First-principles data

- Na5MnI8 [Cmmm]: r2SCAN+U+rVV10 volume 35 Å³/atom
- BaBe2MnCl8 [R-3]: r2SCAN+U mean Bader charge (Ba) 1.69 e, mean Bader charge (Be) 1.72 e, mean Bader charge (Mn) 1.49 e, mean Bader charge (Cl) -0.83 e
- SrZr4Te8 [C2/m]: r2SCAN+rVV10 nearest neighbours (Zr–Te) 2.89 Å, nearest neighbours (Sr–Te) 3.24 Å
- C2H9Ag2N2S3Sb [Pc]: r2SCAN+rVV10 shifted to the HSE06 gap onset of direct absorption at 1 per μm 3.22 eV, theoretical onset above band gap 0.12 eV, onset of direct absorption at 10 per μm 3.30 eV, direct absorption at 589 nm 0.00 per μm, efficiency of an ideal solar cell 0.5 μm thick by direct absorption 2.6 %